With LDA on r2SCAN+rVV10 geometries, we obtain for a shorted capacitor of polar (Pca21) ZrO2 (001) between Ti-ended TiN(111) electrodes (8 cation planes thick, rock-salt TiN strained to fit the film, abrupt single-domain model, polarization counted from cubic fluorite, with 1/2 O removed for each outermost cation at its top interface) (remark: not checked against measurements) an energy difference between the two polarisation directions (upward minus downward) of 0.00 J m⁻². Calculations on a wurtzite AlN(0001) capacitor with short-circuited Pt(111) electrodes (8 cation planes thick, fcc Pt strained to fit the film, abrupt single-domain model, with 1/3 H added for each outermost cation at its top interface) with PBEsol with a finer k-mesh on r2SCAN+rVV10 geometries (remark: not checked against measurements; an electrode reconstructed) yield an energy difference between the two polarisation directions (upward minus downward) of 0.48 J m⁻². With PBEsol on r2SCAN+rVV10 geometries, we obtain for a short-circuited Ru(0001)/wurtzite AlN(0001)/Ru(0001) capacitor (8 cation planes thick, hcp Ru strained to fit the film, abrupt single-domain model, with 1/3 N removed for each outermost cation at its top interface) (remark: not checked against measurements) an energy difference between the two polarisation directions (upward minus downward) of 0.36 J m⁻². With PBEsol with a finer k-mesh on r2SCAN+rVV10 geometries, we obtain for a ferroelectric Pca2_1 Hf0.5Zr0.5O2(001) film sandwiched between Mo(110) electrodes under short-circuit conditions (8 cation planes thick, ordered alloy, bcc Mo strained to fit the film, abrupt single-domain model, polarization counted from cubic fluorite, with Ti in place of the metal of the electrode's first plane at its top interface) (remark: not checked against measurements) an energy difference between the two polarisation directions (upward minus downward) of 0.54 J m⁻². With LDA on r2SCAN+rVV10 geometries, we obtain for a shorted ferroelectric capacitor with P4mm PbTiO3(001) meeting the terminal Ru plane of RuAl(001) at both interfaces (16 cation planes thick, ending in TiO2 below and PbO above, CsCl-type RuAl strained to fit the film, abrupt single-domain model) (remark: not checked against measurements; the electrode is strained by up to 8.0%; an energy is sensitive to spin) an energy difference between the two polarisation directions (upward minus downward) of 0.85 J m⁻². With RPBE on r2SCAN+rVV10 geometries, we obtain for a shorted capacitor of wurtzite Al0.67Sc0.33N (0001) between Ti-ended TiN(111) electrodes (8 cation planes thick, ordered alloy with zigzag chains of the rarer cation, rock-salt TiN strained to fit the film, single domain, with 1/3 O added for each outermost cation at its top interface) (remark: not checked against measurements; the electrode is strained by up to 5.6%; an interface reacted) an energy difference between the two polarisation directions (upward minus downward) of -0.65 J m⁻². Calculations on the Au(111)/Al0.67Sc0.33N(0001)/Pt(111) capacitor, listed top to bottom, with wurtzite Al0.67Sc0.33N, short-circuited (8 cation planes thick, ordered alloy with zigzag chains of the rarer cation, fcc Pt and fcc Au strained to fit the film, abrupt single-domain model) with PBEsol with a finer k-mesh on r2SCAN+rVV10 geometries (remark: not checked against measurements) yield an energy difference between the two polarisation directions (upward minus downward) of -0.18 J m⁻². Calculations on a shorted capacitor of polar (Pca21) Hf0.5Zr0.5O2 (001) on Ti-ended TiN(111) and under Pd(111) (8 cation planes thick, ordered alloy, rock-salt TiN and fcc Pd strained to fit the film, abrupt single-domain model, polarization counted from cubic fluorite) with PBEsol with a finer k-mesh on r2SCAN+rVV10 geometries (remark: not checked against measurements; the top electrode is strained by up to 5.4%) yield an energy difference between the two polarisation directions (upward minus downward) of -2.04 J m⁻².